When the gas-phase reaction GaCl2(SMe) → GaCl2 + SMe is calculated with ωB97M(2)//PBE0-D3(BJ) (remark: not checked against measurements), the bond dissociation enthalpy at 298 K is 321.8 kJ/mol.

When an O atom (neighbours Ga at 1.82 Å (which has 4 O), In at 2.03 Å (6 O), In at 2.16 Å (6 O)) in In-Ga-O in the amorphous phase (In:Ga at. ratio 1:1) (quenched structure 4, no defects, broadening of 1 eV, energy axis shifted so the ZnO peak matches experiment) is calculated with r2SCAN with half a core hole (remark: such values missed their lab check; a learned potential made the glass), the onset of the O K-edge absorption (where the cross-section reaches 0.25 Mb) is 531.99 eV, the centroid of the O K-edge absorption (over 528 to 548 eV) is 538.85 eV, the peak energy of the O K-edge absorption (1st of 4 peaks) is 533.8 eV, the peak energy of the O K-edge absorption (2nd of 4 peaks) is 537.2 eV, the peak energy of the O K-edge absorption (3rd of 4 peaks) is 541.3 eV and the peak energy of the O K-edge absorption (4th of 4 peaks) is 546.0 eV.

We ran optB88-vdW//rev-vdW-DF2 on the dissociation of adsorbed CH3OH into adsorbed CH2OH and H on F-precovered Ir(111) (3.9 F atoms per nm²) (1.03 nm² of surface per periodic cell) (remark: the same calculation in rev-vdW-DF2 missed its lab check on clean surfaces' barriers; any barrier to entering the layer is left out) and found that its energy of the transition state relative to the gas-phase reactant is -0.68 eV.

We ran r2SCAN+rVV10 on one He atom on free-standing pristine monolayer 1T-HfS2 (remark: r2SCAN+rVV10 missed its lab check on the few such cases measured) and found that its adsorption energy (in its physisorption well, negative if bound) is -0.010 eV.

We ran LAK on r2SCAN geometries on an O atom (bonded to 2 In and 1 Zn; 2.87 Å from the defect) at interstitial H (charge -1; as H on metal; nearest metals Zn at 1.6 Å, Zn at 1.7 Å, Zn at 2.6 Å, Zn at 2.6 Å and Zn at 2.8 Å) in amorphous In-Zn oxide (In:Zn = 1:3) (remark: such values missed their lab check; a learned potential made the glass; usually not the lowest form at this charge; includes a lasting rearrangement of the glass) and found that its quadrupole coupling C_Q of ¹⁷O is 5.06 MHz.

We ran r2SCAN+rVV10 on the short-circuited CoSi2/o-HfO2/CoSi2 heterostructure (polar Pca2_1 phase, Co-terminated electrodes, all layers (001)-oriented) (single-domain film of 8 cation layers, abrupt interfaces, fluorite CoSi2 coherently strained to the film, cubic fluorite as the polarization reference) (remark: this method missed its lab check; the electrode is strained by up to 5.6%; includes any change in the interface's bonding) and found that its change in the electron barrier on polarization switching (pointing away from the electrode minus toward it) is -1.25 eV, its change in the electron barrier on polarization switching (pointing away from the electrode minus toward it, scaled to a thick film) is -0.97 eV and its effective screening length is -0.078 Å.

We ran PBEsol on A15 Mo3Sn in Pm-3n (r2SCAN structure) and found that its mean Fermi velocity is 5.44 ×10⁵ m/s.

When a two-atom system of uncharged Sc and Cs in free space (lowest unrestricted SCF solution located) is calculated with scalar-relativistic r2SCAN, the expectation value of S² (2 Å apart) is 2.03, the expectation value of S² (2.2 Å apart) is 2.02, the expectation value of S² (2.4 Å apart) is 2.03, the expectation value of S² (2.6 Å apart) is 2.07, the expectation value of S² (2.8 Å apart) is 2.11 and the expectation value of S² (3 Å apart) is 2.15.

We ran RPBE on diffusion of the Si vacancy along the coincidence interface of Si-terminated NiSi2(111) with Si-terminated 3C-SiC(111) (matched at 9:13 surface cells, rotated by 13.9°, SiC strained by 2.9% and 2.9%) (remark: the same calculation in r2SCAN missed its lab check; an idealized interface) and found that its segregation energy from the same defect in bulk NiSi2 (negative if bound) is 0.06 eV.

We ran ωB97M-V//ωB97X-D3(BJ) on the reaction SiH2FBr(g) + e⁻ → SiH2Br⁻(g) + F(g) (remark: not checked against measurements) and found that its thermochemical threshold energy at 0 K is 4.46 eV.

We ran r2SCAN+rVV10 on the reaction B-C + HF → B-F + H-C of one molecule with one B-C bond in amorphous SiBCN network in which 8% of the atoms are hydrogen (simulation cell Si28B24N54C8H10) (one representative reaction site, r(B–C) = 1.61 Å, first shell of attacked B: 2 N + 1 C, of leaving C: 1 B + 3 Si, at 102°, 110° and 132° from the C–B bond) (remark: this method missed its lab check on reaction energies; the glass is a bond-switching model; this glass's gap and easiest reactions may be those of defects) and found that its free energy of reaction (each gas at 1 bar, 25 °C) is -0.58 eV, its free energy of reaction (each gas at 1 bar, 400 °C) is -0.01 eV and its free energy of reaction (each gas at 1 bar, 900 °C) is 0.73 eV.

When an In atom (bonded to 5 O and 1 H; to 5 O without the defect; 1.90 Å from the defect) at interstitial H (charge -1; as H on metal; nearest metals In at 1.8 Å, In at 1.9 Å, Ga at 2.7 Å, Ga at 3.2 Å and In at 3.4 Å) in non-crystalline In–Ga–Zn oxide with [In]:[Ga]:[Zn] = 2:2:1 is calculated with r²SCAN (remark: not checked against measurements; a learned potential made the glass; usually not the lowest form at this charge; without the cell's charged background, about 0.2 eV higher per unit of positive charge; with the core hole its sign may differ), the initial-state In 1s binding-energy shift (relative to its element's mean in the defect-free film) is -0.02 eV and the initial-state In 1s binding-energy shift (relative to the same atom without the defect) is -0.37 eV.